[phonons alone in PBEsol, at 300 K, with spin-orbit coupling] Os-Rh-Al compound OsRhAl₂ [Fm-3m, no. 225]: phonon contribution to the electrical resistivity at 300 K, including spin-orbit effects = 3.82 μΩ-cm, electronic mean free path ℓ at T = 300 K with spin–orbit interaction = 31.4 nm
[phonons alone in PBEsol, at 300 K, with spin-orbit coupling] PdBi2 [I4/mmm]: phonon contribution to the electrical resistivity at 300 K, including spin-orbit effects = 58.00 μΩ-cm, electronic mean free path ℓ at T = 300 K with spin–orbit interaction = 2.9 nm
[phonons alone in PBEsol, at 300 K, with spin-orbit coupling] Li-Ir compound LiIr [R3m, no. 160]: phonon contribution to the electrical resistivity at 300 K, including spin-orbit effects = 16.04 μΩ-cm, electronic mean free path ℓ at T = 300 K with spin–orbit interaction = 7.2 nm
[phonons alone in PBEsol, at 300 K, with spin-orbit coupling] B2 thorium monotelluride: phonon contribution to the electrical resistivity at 300 K, including spin-orbit effects = 8.41 μΩ-cm, electronic mean free path ℓ at T = 300 K with spin–orbit interaction = 27.6 nm
[phonons alone in PBEsol, at 300 K, with spin-orbit coupling] Nb-Re compound NbRe [Pm-3m, no. 221]: phonon contribution to the electrical resistivity at 300 K, including spin-orbit effects = 4.70 μΩ-cm, electronic mean free path ℓ at T = 300 K with spin–orbit interaction = 37.6 nm
[phonons alone in PBEsol, at 300 K, with spin-orbit coupling] Li-Pt compound LiPt [P-6m2, no. 187]: phonon contribution to the electrical resistivity at 300 K, including spin-orbit effects = 5.58 μΩ-cm, electronic mean free path ℓ at T = 300 K with spin–orbit interaction = 21.5 nm
[phonons alone in PBEsol, at 300 K, with spin-orbit coupling] thorium beryllium germanide (ThBeGe) [P6₃/mmc, no. 194]: phonon contribution to the electrical resistivity at 300 K, including spin-orbit effects = 12.73 μΩ-cm, electronic mean free path ℓ at T = 300 K with spin–orbit interaction = 27.0 nm